DFT results

Q: What does HISS give for an O vacancy with added 2 F near the interface of SiO2 on the polar faces of 4H-SiC (0.9 Å into the a-SiO<sub>2</sub> from interface 1, (0001) Si face of 4H-SiC in contact with SiO<sub>2</sub>) (remark: one site in one model; not checked against measurements)?
A: The total detachment energy of 2 F to free atoms at unchanged charge state 0 is 9.50 eV, the binding energy (positive if bound) relative to 2 free F atoms (Fermi level at the VBM of 4H-SiC) is 8.15 eV, the binding energy (positive if bound) relative to 2 free F atoms (Fermi level at mid-gap of 4H-SiC) is 9.50 eV and the binding energy (positive if bound) relative to 2 free F atoms (Fermi level at the CBM of 4H-SiC) is 9.50 eV.

Task: estimate the scalar-relativistic r²SCAN result for the isolated neutral Co–Rb diatomic system (lowest of the calculated electronic states).
Answer: ε<sub>HOMO</sub>(R = 2 Å) -3.49 eV, ε<sub>HOMO</sub>(R = 2.2 Å) -3.40 eV and ε<sub>HOMO</sub>(R = 2.4 Å) -3.08 eV

Q: What does harmonic transition-state theory on r²SCAN+rVV10//rev-vdW-DF2 give for the Langmuir–Hinshelwood step NH<sub>3</sub>* + Cl* → NH<sub>2</sub>* + HCl* on the Al-terminated (110) face of γ-TiAl (remark: the same calculation in rev-vdW-DF2 missed its lab check on barriers; the slab's lower magnetic state isn't used)?
A: The log10 k<sub>b</sub> (s⁻¹ per site, unit coverages) at 300 °C is 7.7.

Task: estimate the transition-state theory on rev-vdW-DF2//r²SCAN+rVV10 result for the reaction O-H* + SiH3(NSi2H6) → O-SiH2(NSi2H6)* + H2 on methylated a-SiO<sub>2</sub> (SiOCH model) with 2.8 Si-CH<sub>3</sub> and 1.4 OH per nm² (1.45 nm² surface unit cell, gas-phase pressure of 10 Pa) (remark: this method missed its lab check on sticking probabilities; one patch of a glass that a learned potential made; the slab may have a lower form; with estimated vibrations).
Answer: log10 k<sub>fwd</sub> (k<sub>fwd</sub> in s⁻¹, adsorbed reactant) at 250 °C -1.1

Q: What does PBEsol (partly with r²SCAN force constants) + T-matrix and Boltzmann transport give for Na on Ga's site in ZnInGaO4 (space group R3m) (ordered model, charge -2, no free-carrier scattering, 1e20 defects/cm³, averaged over directions) (remark: the same calculation in r2SCAN missed its lab check on dopants that give free carriers; the defect's scattering is probably a little low; the real, disordered material conducts heat much less well; probably a little high, from the phonon mesh)?
A: The relative decrease in lattice thermal conductivity κ<sub>L</sub> at 300 K is 15 % and the thermal resistivity increment ΔW (300 K) is 7.5 m K/kW.

Task: estimate the PBE0-D3(BJ)//ωB97X-D3(BJ) result for the gas-phase dissociative ionization e⁻ + HfF2(NMe2)2 → HfF2(NMe2)⁺ + NMe2 + 2 e⁻ (remark: not checked against measurements).
Answer: thermodynamic threshold (T = 0 K) 10.71 eV

Task: estimate the RPBE result for the (11-28) twin in WC-type TaN (remark: not checked against measurements).
Answer: grain boundary energy 2.401 J m-2

Task: estimate the ωB97M-V//r²SCAN+rVV10 result for the etch reaction ZnF2(s) + 2 HCOOH(g) → Zn(HCOO)2(g) + 2 HF(g) of bulk ZnF2 (space group P42/mnm) (remark: only r2SCAN+rVV10 has a lab check's verdict).
Answer: overall reaction energy per removed atom 2.21 eV